First-principles data

Compound & Symmetry & Case & experiment & Theory & Work function [eV] \\
\hline
Ca$_{4}$Mg$_{3}$Ag(100) surface & P4/mmm & top layer a half layer of Ca, then Mg$_{3}$Ag & - & DFT (r2SCAN) & 2.89 \\
NbC(10-11) surface & P6$_{3}$/mmc & top layer C, then Nb, a half layer of Nb, 2 C (out of 3 C), C, a half layer of Nb and Nb & NbC (Fm-3m): work function 4.02 eV (298 K) & DFT (r2SCAN) & 4.28 \\
Sc$_{6}$Se$_{2}$S(001) surface & P2$_{1}$/c & top layer Sc, then Sc and S & - & DFT (r2SCAN) & 3.15 \\
V5CrSi2 & P-4m2 & (110) surface, ending in 2 V over VCr & - & DFT (r2SCAN) & 3.70 \\
Ba$_{2}$CoRhGa$_{6}$(01-12) surface & R-3m & top layer Ba, then 2 Ga & - & DFT (r2SCAN) & 2.56 \\
CuSn2As3 & Cc & (001) surface, ending in Cu over 2 Sn & - & r²SCAN+rVV10 & 4.36 \\
AuCrTe$_{4}$(10-1) surface & P2/m & top layer a half layer of Cr, then Te & - & r²SCAN+rVV10 & 5.01 \\
YNiGa(001) surface & Pnma & top layer Y, then NiGa & - & DFT (r2SCAN) & 3.00 \\
SrCu$_{2}$GeSi(101) surface & I4mm & top layer Cu, then Ge & - & DFT (r2SCAN) & 4.85 \\
PdAuIn$_{2}$(10-11) surface & P-3m1 & top layer In, then Au & - & DFT (r2SCAN) & 4.06 \\
YPdSn(10-10) surface & P-62m & top layer Sn, then Pd & - & DFT (r2SCAN) & 4.60 \\
Sc$_{3}$ZrO(110) surface & Cm & top layer ScZr, then ScZr and O & - & DFT (r2SCAN) & 3.32 \\
NiAsS & P213 & (100) surface, ending in AsS over 2 Ni & - & DFT (r2SCAN) & 5.03 \\
LaIn3 & Pm-3m & (100) surface, ending in LaIn over 2 In & - & DFT (r2SCAN) & 2.83 \\
SrCa$_{19}$(115) surface & P4/mmm & top layer SrCa$_{19}$, then SrCa$_{19}$ & - & DFT (r2SCAN) & 3.04 \\
PrCoGa(101) surface & Pnma & top layer Pr, then Ga & - & DFT (r2SCAN) & 2.66 \\
Ti$_{2}$Ta$_{2}$C$_{3}$(100) surface & C2/m & top layer a half layer of C, then Ta & - & DFT (r2SCAN) & 5.15 \\
zeta′-Au$_{5}$Sn(0001) surface & - & top layer 3 Au, then Au$_{2}$Sn & - & DFT (r2SCAN) & 5.22 \\
Ba2Nb5O9 & P4/mmm & (100) surface, ending in Nb4O5 over Ba2NbO4 & - & DFT (r2SCAN) & 2.94 \\
Ba$_{5}$Au$_{2}$In(001) surface & I4/mcm & top layer a half layer of In, then 2 Ba & - & DFT (r2SCAN) & 2.97 \\
TaW$_{7}$(001) surface & P4/mmm & top layer a half layer of TaW, then 2 W & - & DFT (r2SCAN) & 3.73 \\
BiHgN(001) surface & P-1 & top layer N, then Hg & - & r²SCAN+rVV10 & 4.55 \\
kesterite Cu$_{2}$BeSnSe$_{4}$(102) surface & - & top layer Se, then Cu$_{2}$BeSnSe & - & DFT (r2SCAN) & 5.44 \\
Mn$_{2}$CoSn(011) surface & Imm2 & top layer a half layer of Mn, then Mn and Co & - & DFT (r2SCAN) & 3.72 \\